First-principles data

[r²SCAN+rVV10] Ba4OF6 in P4_2/nmc: elongation ratio of the Wulff shape = 1, flatness of the equilibrium crystal shape = 1.01, area-weighted mean surface energy from the Wulff construction = 0.46 J/m2, E_f of a 5 nm nanoparticle = -3.850 eV per atom, sphericity of the equilibrium crystal shape = 0.88
[r²SCAN+rVV10] Sc2NiAl4Ge2 in I4/mmm: elongation ratio of the Wulff shape = 1, flatness of the equilibrium crystal shape = 1.05, area-weighted mean surface energy from the Wulff construction = 1.354 J/m2, E_f of a 5 nm nanoparticle = -0.448 eV per atom, sphericity of the equilibrium crystal shape = 0.94
[DFT (r2SCAN)] PrHfPt in P4/nmm: elongation ratio of the Wulff shape = 1, flatness of the equilibrium crystal shape = 1.38, relative area of the most exposed facet family in the Wulff construction = 38.7 %, area-weighted mean surface energy from the Wulff construction = 1.33 J/m2, E_f of a 5 nm nanoparticle = -0.649 eV per atom, sphericity of the equilibrium crystal shape = 0.92
[DFT (r2SCAN)] Nb2W5 in R-3m: elongation ratio of the Wulff shape = 1.01, flatness of the equilibrium crystal shape = 1, area-weighted mean surface energy from the Wulff construction = 3.33 J/m2, E_f of a 5 nm nanoparticle = 0.374 eV per atom, sphericity of the equilibrium crystal shape = 0.95
[DFT (r2SCAN)] MnFe14Al in Cmmm: elongation ratio of the Wulff shape = 1.016, flatness of the equilibrium crystal shape = 1.02, area-weighted mean surface energy from the Wulff construction = 2.35 J/m2, E_f of a 5 nm nanoparticle = 0.202 eV per atom, sphericity of the equilibrium crystal shape = 0.97
[DFT (r2SCAN)] Y4InS2 in Cmcm: elongation ratio of the Wulff shape = 1.13, flatness of the equilibrium crystal shape = 1, relative area of the most exposed facet family in the Wulff construction = 50 %, area-weighted mean surface energy from the Wulff construction = 0.961 J/m2, E_f of a 5 nm nanoparticle = -1.331 eV per atom, sphericity of the equilibrium crystal shape = 0.90
[r²SCAN+rVV10] Sc4Sb2O in I4/mmm: elongation ratio of the Wulff shape = 1, flatness of the equilibrium crystal shape = 1.14, relative area of the most exposed facet family in the Wulff construction = 34 %, area-weighted mean surface energy from the Wulff construction = 1.09 J/m2, E_f of a 5 nm nanoparticle = -1.428 eV per atom, sphericity of the equilibrium crystal shape = 0.92
[DFT (r2SCAN)] MnFe4Ga in P-1: elongation ratio of the Wulff shape = 1.02, flatness of the equilibrium crystal shape = 1.04, relative area of the most exposed facet family in the Wulff construction = 11 %, area-weighted mean surface energy from the Wulff construction = 2.015 J/m2, E_f of a 5 nm nanoparticle = 0.150 eV per atom, sphericity of the equilibrium crystal shape = 0.96
[r²SCAN+rVV10] PtPb2 in I4/mcm: elongation ratio of the Wulff shape = 1.23, flatness of the equilibrium crystal shape = 1, relative area of the most exposed facet family in the Wulff construction = 41 %, area-weighted mean surface energy from the Wulff construction = 0.64 J/m2, E_f of a 5 nm nanoparticle = -0.052 eV per atom, sphericity of the equilibrium crystal shape = 0.96
[r²SCAN+rVV10] Li5Hg2Sn in I4/mmm: elongation ratio of the Wulff shape = 1, flatness of the equilibrium crystal shape = 1.02, relative area of the most exposed facet family in the Wulff construction = 38 %, area-weighted mean surface energy from the Wulff construction = 0.739 J/m2, E_f of a 5 nm nanoparticle = -0.298 eV per atom, sphericity of the equilibrium crystal shape = 0.95
[DFT (r2SCAN)] Ruddlesden-Popper Ca2MnO4 in I4_1/acd: elongation ratio of the Wulff shape = 1, flatness of the equilibrium crystal shape = 1.208, relative area of the most exposed facet family in the Wulff construction = 39 %, area-weighted mean surface energy from the Wulff construction = 1.07 J/m2, E_f of a 5 nm nanoparticle = -2.712 eV per atom, sphericity of the equilibrium crystal shape = 0.86
[r²SCAN+rVV10] Sc5SiS4 in I4/m: elongation ratio of the Wulff shape = 1, flatness of the equilibrium crystal shape = 1.01, area-weighted mean surface energy from the Wulff construction = 0.886 J/m2, E_f of a 5 nm nanoparticle = -1.764 eV per atom, sphericity of the equilibrium crystal shape = 0.82
[r²SCAN+rVV10] CeSi in Pnma: elongation ratio of the Wulff shape = 1.03, flatness of the equilibrium crystal shape = 1.18, relative area of the most exposed facet family in the Wulff construction = 25 %, area-weighted mean surface energy from the Wulff construction = 1.192 J/m2, E_f of a 5 nm nanoparticle = -0.499 eV per atom
[DFT (r2SCAN)] BaCr2O4 in Pmmn: elongation ratio of the Wulff shape = 1.026, flatness of the equilibrium crystal shape = 1.06, relative area of the most exposed facet family in the Wulff construction = 33 %, area-weighted mean surface energy from the Wulff construction = 1.15 J/m2, E_f of a 5 nm nanoparticle = -2.505 eV per atom, sphericity of the equilibrium crystal shape = 0.92
[DFT (r2SCAN)] Sr2CuInO3S in P4/nmm: elongation ratio of the Wulff shape = 1.11, flatness of the equilibrium crystal shape = 1, relative area of the most exposed facet family in the Wulff construction = 76 %, area-weighted mean surface energy from the Wulff construction = 0.75 J/m2, E_f of a 5 nm nanoparticle = -1.949 eV per atom, sphericity of the equilibrium crystal shape = 0.90
[DFT (r2SCAN)] ScTaN2 in P63/mmc: elongation ratio of the Wulff shape = 1.2, flatness of the equilibrium crystal shape = 1, relative area of the most exposed facet family in the Wulff construction = 37 %, area-weighted mean surface energy from the Wulff construction = 2.567 J/m2, E_f of a 5 nm nanoparticle = -1.650 eV per atom, sphericity of the equilibrium crystal shape = 0.95